Simulation summary

1. gaseous GeCl3(OAc), name: (acetato)trichlorogermane: ωB97M-V without VV10//ωB97X-D3(BJ) (remark: not checked against measurements) mean static electronic polarizability 14.8 Å³
2. gaseous Mg(NHMe)2, name: bis(methylamido)magnesium: ωB97M-V without VV10//ωB97X-D3(BJ) (remark: not checked against measurements) mean static electronic polarizability 10.4 Å³
3. gaseous CoCl2(NH3), name: amminedichlorocobalt: ωB97M-V without VV10//ωB97X-D3(BJ) (remark: not checked against measurements) mean static electronic polarizability 10.1 Å³
4. gaseous FeCpH(CO), name: carbonyl(cyclopentadienyl)hydridoiron: ωB97M-V without VV10//ωB97X-D3(BJ) (remark: not checked against measurements) mean static electronic polarizability 14.6 Å³
5. gaseous SiF3(OH), name: trifluoro(hydroxy)silane: ωB97M-V without VV10//ωB97X-D3(BJ) (remark: not checked against measurements) mean static electronic polarizability 4.00 Å³
6. gaseous SiH3Et, name: ethylsilane: ωB97M-V without VV10//ωB97X-D3(BJ) (remark: not checked against measurements) mean static electronic polarizability 8.20 Å³
7. gaseous AlMe2(nBu), name: butyldimethylaluminium: ωB97M-V without VV10//ωB97X-D3(BJ) (remark: not checked against measurements) mean static electronic polarizability 15.2 Å³
8. gaseous IrF2(OH), name: difluoro(hydroxo)iridium: ωB97M-V without VV10//ωB97X-D3(BJ) (remark: not checked against measurements) mean static electronic polarizability 6.36 Å³